Simulation summary

[r²SCAN+rVV10] SbB3S6 (P-1): E_f = -0.4 eV atom⁻¹
[DFT-r2SCAN] Fe5Pt2 (I4/mmm): E_f = -0.1 eV atom⁻¹
[DFT-r2SCAN] AuGa15As15I (Cm, No. 8), (010)-oriented surface: γ_surf = 0.6 J m⁻²
[DFT-r2SCAN] Zr15WO9N16 (P1, No. 1), (-311)-oriented surface: γ_surf = 1.5 J m⁻²
[DFT-HSE06] Sr5Sn2O9 (strontium tin oxide) (P42/mnm, No. 136): computed band gap = 4.4 eV
[r²SCAN+rVV10] KLi2NbS4 (I-42m): E_f = -1.4 eV atom⁻¹
[DFT-HSE06] RbClO4 (P6222, No. 180): computed lowest direct bandgap = 7.40 eV
[HSE06 with spin-orbit coupling where it matters, at 300 K] MgZn3O4 (magnesium zinc oxide) (Pmn21, No. 31), carriers: holes: HSE06 hole DOS mass = 3.55 m_e
[DFT-r2SCAN] Sc2Co3Ga (P63/mmc), (10-11) surface: vacuum work function = 3.3 eV
[r²SCAN+U] Ba4La8Zn3SnO20 (P2): bulk modulus = 109 GPa
[DFT-r2SCAN] TiNi6Pt4ZnAl8 (P4/mmm, No. 123), (1110)-oriented surface (remark: on (1 1 10), C next to Ti, H to Pt): final-state energy for CH4 dissociation onto adjacent sites (r2SCAN) = 0.11 eV
[r²SCAN+rVV10] La2Rh4Pb3 (Cmce), (101) surface: vacuum work function = 3.8 eV
[r²SCAN+rVV10] CdGaSbS (R3m, No. 160): mass density = 5.21 g/cm^3, energy relative to competing phases = 14 meV atom⁻¹, cohesive energy Ec = 3.04 eV atom⁻¹
[HSE06, as a correction to r²SCAN] monoclinic LaNbO4, (010)-oriented surface, against: InP: ionization energy (HSE06) = 7.88 eV, electron affinity χ calculated with HSE06 = 2.54 eV
[DFT-r2SCAN] Ba4BeO5 (barium beryllium oxide) (P21, No. 4): net magnetization = 0.0 Bohr magnetons per atom
[r²SCANh] Yb2ScTaO6 (ytterbium scandium tantalum oxide) (P21/c, No. 14): computed band gap = 1.1 eV
[r²SCAN+rVV10] NaZn3GaSe5 (P213): volume = 23 Å^3/atom
[DFT-r2SCAN] Pd6Ge2Te (P-62m, No. 189), (10-11)-oriented surface (remark: on the second side of (10−11), next to Pd): ΔE‡_diss from H2(g) (r²SCAN) = 0.07 eV, kinetic barrier to dissociation of surface-bound H2 with the r2SCAN meta-GGA = 0.36 eV, r2SCAN transition-state energy for H2 dissociation = 0.07 eV, final-state energy for H2 dissociation onto adjacent sites (r2SCAN) = 0.03 eV
[DFT-r2SCAN] CaOs2Ge2 (calcium osmium germanide) (I4/mmm, No. 139): volume = 18 Å^3/atom
[DFT-HSE06] Sr3Sn2Se5 (strontium tin selenide) (C2/m, No. 12): computed band gap = 2.2 eV
[DFT-r2SCAN] Hf-Ir-Hg compound Hf2IrHg (P4/nmm, No. 129), (001)-oriented surface: vacuum work function = 4.1 eV
[DFT-r2SCAN] Hf6PtCd (F4132): bulk modulus = 127 GPa
[DFT-PBEsol] CoNiSi2 (cobalt nickel silicide) (P21/m, No. 11): E_f = -0.6 eV atom⁻¹
[DFT-r2SCAN] Bi2Pt2O7 (bismuth platinum oxide) (Fd-3m, No. 227): E_f = -1.0 eV atom⁻¹
[DFT-r2SCAN] Cu2S (copper sulfide) (P43212, No. 96): E_f = -0.2 eV atom⁻¹; vs lab value: Cu2S (α): formation enthalpy = -79.5 kJ/mol (298.15 K)
[r²SCAN+U] BaV10O17 (C2/c): volume = 11 Å^3/atom
[r²SCAN+rVV10] (CH4)8(CS2) (P1, No. 1): E_f = -0.2 eV atom⁻¹
[DFT-r2SCAN] ZrNbC2 (zirconium niobium carbide) (P63/mmc, No. 194), (20-21)-oriented surface: γ_surf = 2.5 J m⁻²
[r²SCAN+rVV10] Na2Th2In2N (sodium thorium indium nitride) (P-3m1, No. 164), (0001)-oriented surface: γ_surf = 0.3 J m⁻²
[DFT-r2SCAN] LiAg2GaF6 (lithium silver gallium fluoride) (P21/c, No. 14): computed band gap = 2.6 eV
[DFT-HSE06] SnGe2O6 (P42/mnm): computed lowest direct bandgap = 3.30 eV, computed band gap in the presence of spin-orbit coupling = 3.30 eV, mass density = 6.54 g/cm^3, energy relative to competing phases = 36 meV atom⁻¹
[r²SCAN+rVV10] CuIn3Se5 (P1): E_f = -0.6 eV atom⁻¹